Formula  Space group  Case  Theory  Remark  Result
F-transfer step from adsorbed SiHF to the Ir(100) surface, SiHF* → SiH* + F*  -  -  r2SCAN+rVV10//rev-vdW-DF2  not checked against measurements  ΔE of reaction with adsorbates at infinite separation -0.01 eV
WSe₂ (monolayer)  -  one impact of a neutral 25 eV Ar atom, incident along the normal, aimed at a point 0.1 Å from the highest W atom, on a line that passes 1.84 Å from Se at the top and 1.87 Å from Se at the top, slab at 0 K  r2SCAN molecular dynamics  one trajectory, not a mean  kinetic energy of all atoms neither sputtered nor reflected at the end of the run (313 fs) 5.60 eV; end-of-run PE gain (after 313 fs) 12.67 eV; total energy absorbed by the damping that represents the bulk at the final time of 313 fs 0.84 eV
inverse spinel dizinc stannate  P4₁22, no. 91  La on the Sn site  r2SCAN meta-GGA  the spin is unsure  no. of unpaired e⁻ (charge 0) 1; no. of unpaired e⁻ (charge -1) 0.0
OH/H-terminated GaAs(110), with one OH per surface Ga and one H per surface As  -  reaction O-H* + WF6 → O-WF5* + HF (first ligand exchange), 1.35 nm² supercell  r2SCAN+rVV10  -  d(H–F) at the TS (bond formed) 1.09 Å; d(W–O) at the TS (bond formed) 1.92 Å; TS bond length of the O–H bond that is cleaved 1.32 Å; TS bond length of the W–F bond that is cleaved 2.16 Å; lower bound on the imaginary vibrational wavenumber of the transition state 726 cm^-1
zincblende indium monophosphide  F-43m, no. 216  Si on the P site, charge 0, spin 1/2, about Cs symmetry, nucleus: In with 3 P at 2.55 to 2.59 Å and 1 Si at 2.56 Å, 2.56 Å from the atom with the most spin, mean of 2 alike  r2SCAN on HSE06 geometries  sensitive to the k-mesh  Voronoi spin population of the atom 0.011 electrons
(101)-oriented α-cristobalite SiO₂ with 4.9 × 10¹⁴ surface Si-CH₃ groups/cm²  -  F atom (in C4F6; bonded to C; F-C 1.31 Å; one of 3 alike) of reacted hexafluorobutadiene (turned into C5H3F6 (with CH3 from the slab, on Si)), coverage 0.61 × 10¹⁴ cm⁻²  HSE06 ΔSCF on r2SCAN+rVV10 geometries  not checked against measurements; other products may be lower  F 1s BE shift from the 6-atom average of F bonded to C in gas-phase C₄F₆ -1.10 eV
aqueous oxidation of the Si-As bond of SiH2(OH)-AsH2 (a cluster model of arsenic-doped silicon) by H2O2 with HCl  -  extra explicit H2O: 3, etchant: 1 M and preassociated, oxidation: multistep  ωB97M-V/C-PCM//B3LYP-D4  this method missed its lab check  Gibbs free energy barrier at 25 °C (largest rise from the reactants or any preceding minimum) 83.3 kJ/mol; log10 of the Eyring rate constant per bond (s⁻¹) at 25 °C and 1 M preassociated etchant -1.8
a single C adatom on Zr(0001)  -  -  RPBE  the same calculation in r2SCAN+rVV10 missed its lab check on barriers; the adatom is metastable, as it's lower once it enters or rearranges the surface; it may sink or react before it hops; the program warned about an electronic state; the slab's magnetism may be an artefact  surface migration energy by the hopping mechanism, easiest direction 0.733 eV
amorphous GaZnO_x (Ga/Zn = 1/2)  -  O atom (bonded to 2 Ga and 1 Zn; 2.37 Å from the defect) at an O vacancy (charge +2; the missing O was bonded to 4 Zn; nearest metals Zn at 2.2 Å, Zn at 2.6 Å, Zn at 2.8 Å, Ga at 3.1 Å and Zn at 3.3 Å)  r2SCAN meta-GGA  such values missed their lab check; a learned potential made the glass; includes a lasting rearrangement of the glass  NQCC C_Q for ¹⁷O 4.46 MHz; asymmetry parameter of the nuclear quadrupole interaction 0.48
clean (100) surface of germanium with p(2×2) ordering of buckled dimers  -  surface Ge atom (bonded to 3 Ge, and to C of the adsorbate; 0.4 Å below the adsorbate-free surface's top heavy atom) beside reacted GaEt3 (split into C4H10Ga (on Ge) and C2H5 (on Ge)), coverage 0.78 × 10¹⁴ cm⁻²  r2SCAN on r2SCAN+rVV10 geometries  other products may be lower  initial-state Bader charge of Ge (no core hole) 0.40 e; q_Bader(Ge) with the core hole (hole charge included) 0.08 e
hydroxylated (0001) slab of hexagonal La₂O₃ (OH coverage: 10.0 nm⁻²)  -  O atom (bonded to C, and to La of the surface; accepting an H bond from O) of intact adsorbed acetylacetone (enol), coverage 0.83 × 10¹⁴ cm⁻²  r2SCAN ΔSCF on r2SCAN+rVV10 geometries  its lab check passed, but had no case like this; one of several forms of this termination; the surface is metastable, as it has a lower form; the substrate's O line converged slowly; at best metastable, as a reacted form is lower; a bond of the surface opens  initial-state contribution to the O 1s core-level shift relative to the substrate peak 1.23 eV
pristine rutile GeO₂(110) after adsorption of 0.9 HCl/nm²  -  1.07 nm² supercell  r2SCAN+rVV10  sensitive to the slab's thickness  surface-modification-induced change in vacuum level relative to the electrostatic potential at the slab center -0.12 eV
an N vacancy near the interface of Si4O5N2 on Si(001)  -  3.0 Å into the amorphous Si4O5N2 from interface 2, at a site bonded to 3 Si  r2SCAN meta-GGA  one site in one model; the defect moves or rebonds away from this site; its rebonding leaves an atom further out short of a bond; the same calculation in HSE06 missed its lab check  U_eff = E(q+1) + E(q−1) − 2E(q) at q = 0 0.17 eV
wurtzite AlN  P63mc  Zn on Al's site next to a vacancy of Al, net spin 3 μB at charge +1 and 2 μB at charge 0  r2SCAN meta-GGA  the same atoms are lower as another defect; the spin is unsure; may be a broken-symmetry spin state; such values missed their lab check  accepting-mode phonon energy ħΩ for charge state +1, along the +1/0 configuration coordinate 41 meV; relaxation energy in charge state 0, from the equilibrium geometry of charge state +1 0.49 eV; electron–phonon coupling strength (Huang–Rhys factor) in charge state 0, from the geometry of charge state +1 7.7; accepting-mode phonon energy ħΩ for charge state 0, along the +1/0 configuration coordinate 48 meV; full width at half maximum of the emission band at 0 K for electron capture at charge +1 0.45 eV
amorphous In2O3  -  In atom (bonded to 6 O; 2.86 Å from the defect) at interstitial H (charge -1; as a hydroxyl; nearest metals In at 2.5 Å, In at 2.6 Å, In at 2.7 Å, In at 2.9 Å and In at 3.0 Å)  LAK on r2SCAN geometries  such values missed their lab check, which had only other elements; a learned potential made the glass; it may ionize in a larger cell; metals trap two of the electrons, and in HSE06 such forms are almost never as stable as charge +1  C_Q (e²qQ/h) of ¹¹⁵In -345 MHz
β-phase Ga₂O₃(010) surface after hydroxylation, with areal densities of 5.8 nm⁻² for terminal OH and 5.8 nm⁻² for bridging OH  -  reaction O-H* + ZnCl2 → O-ZnCl* + HCl (first ligand exchange), 1.37 nm² supercell  rev-vdW-DF2//r2SCAN+rVV10  r2SCAN+rVV10 missed its lab check on barriers; a higher saddle may lie on the way; a lower path may exist; the saddle covers only a later part of the step  forward reaction barrier from the adsorbed state 1.26 eV